Computed values

| Formula | Space group | Case | Theory | Remark | Result |
|---|---|---|---|---|---|
| Pb<sub>3</sub>ZrSn<sub>2</sub>O<sub>9</sub> | P4/mmm, no. 123 | - | r²SCAN | - | calculated band gap 2.65 eV |
| HfSnS<sub>4</sub> | Cm, no. 8 | - | AM05 | - | calculated E<sub>g</sub>^dir 0.709 eV |
| chalcopyrite beryllium silicon nitride | I-42d, no. 122 | ε_[001] = +0.8%, uniaxial | GGA-PBEsol | - | average transverse strain -0.242 % |
| Mg<sub>2</sub>ZnO<sub>3</sub> | Immm, no. 71 | (001) plane strained biaxially by +4.5% | GLLB-SC | - | effective mass of electrons 0.34 m_0 |
| FeCo | R-3m | - | GGA-PBEsol | - | ħω_p,c 5.719 eV; ⟨ρλ⟩ (orientational average) 5.526 10⁻¹⁶ Ω m²; ρλ figure of merit for basal-plane transport 5.097 10⁻¹⁶ Ω m²; c-axis resistivity scaling figure of merit (ρ<sub>0λ</sub>) 6.645 10⁻¹⁶ Ω m² |
| MgCd3Se4 | Amm2 | -1.5% uniaxial strain along [100] | GGA-PBE | - | effective mass of electrons 0.09 m_0 |
| rock-salt titanium monocarbide | Fm-3m, no. 225 | - | SevenNet-0 (machine-learned potential) | without LO-TO splitting | highest-frequency Γ mode without LO–TO splitting 358 cm-1 |
| B2 LuIr | - | - | MS2 | doubtful | density of states N(E) averaged over approximately E<sub>F</sub> ± 0.2 eV 0.191 states/eV per atom; average Fermi velocity 2.362 10⁵ m/s |
| cesium lead tribromide | Amm2, no. 38 | - | GW (G0W0 from PBE) | - | calculated E<sub>g</sub>^dir 2.855 eV |
| ordered Sn<sub>0.25</sub>Ge<sub>0.75</sub> | P3m1, no. 156 | shear strain of +1.5% between the [1-100] and [11-20] directions | GGA-PBEsol | without LO-TO splitting | highest-frequency Γ mode without LO–TO splitting 269 cm-1 |
| HfWTi<sub>2</sub>C<sub>4</sub> | C2/m, no. 12 | shear strain of +5.4% between the [100] and [010] directions | SevenNet-0 (machine-learned potential) | - | E<sub>strained</sub> − E<sub>unstrained</sub> 15.10 meV/atom; shear stress 8.671 GPa |
| HfMoO5 | I4mm | - | optB88-vdW | - | formation energy per atom -2.66 eV atom⁻¹ |
| Sc<sub>2</sub>Ge<sub>2</sub>Te<sub>5</sub> | P-3m1, no. 164 | ε_[1-100] = -1.5%, uniaxial | B3LYP | - | calculated E<sub>g</sub>^dir 1.501 eV |
| GeTiO<sub>4</sub> | Cmmm, no. 65 | lattice parameters set to GeSiO<sub>4</sub> values | B3LYP | - | calculated E<sub>g</sub>^dir 3.509 eV |
| AlBN<sub>2</sub> | P-6m2, no. 187 | - | rev-vdW-DF2 | - | V/N 12.4 Å^3/atom |
| orthorhombic calcium titanium oxide | - | (001) plane strained biaxially by +1% | SevenNet-l3i5 (machine-learned potential) | - | E<sub>strained</sub> − E<sub>unstrained</sub> 2.134 meV/atom; average in-plane stress (tensile positive) 2.963 GPa |
| B2 cobalt monosilicide | - | - | LDA | - | density of states N(E) averaged over approximately E<sub>F</sub> ± 0.2 eV 0.980 states/eV per atom; average Fermi velocity 2.666 10⁵ m/s; spin polarisation near the Fermi level -37.81 %; largest atomic spin magnetic moment 0.286 Bohr magnetons |
| germanium monotelluride | F-43m, no. 216 | - | LDA | - | ΔE relative to the B1 phase 366.8 meV/atom |
| bismuth orthosilicate | I-43d, no. 220 | ε_[001] = -0.8%, uniaxial | PET-MAD-S 1.6 (machine-learned potential) | - | E<sub>strained</sub> − E<sub>unstrained</sub> 0.395 meV/atom; uniaxial tensile stress (negative in compression) -1.078 GPa |
| ordered GaP<sub>0.25</sub>As<sub>0.75</sub> | Pmm2, no. 25 | - | TPSS | - | orientationally averaged effective hole mass (harmonic average) 0.149 m_0 |
| rhombohedral double perovskite Ba<sub>2</sub>BiTaO<sub>6</sub> | - | +2% biaxial strain in (0001), no Poisson relaxation | LDA | doubtful | orientationally averaged effective hole mass (harmonic average) 0.460 m_0 |
| W2Mo | I4/mmm | - | r²SCAN | - | density of states N(E) averaged over approximately E<sub>F</sub> ± 0.2 eV 0.459 states/eV per atom; average Fermi velocity 7.856 10⁵ m/s |
| ordered ZrS<sub>1.5</sub>Se<sub>0.5</sub> | - | nanosheet, lattice parameters set to Sn<sub>2</sub>S<sub>3</sub>Se values | r²SCAN+rVV10 | - | calculated band gap 1.18 eV |
| PbMgSeTe | R3m, no. 160 | - | rVV10 | without LO-TO splitting | highest-frequency Γ mode without LO–TO splitting 281 cm-1 |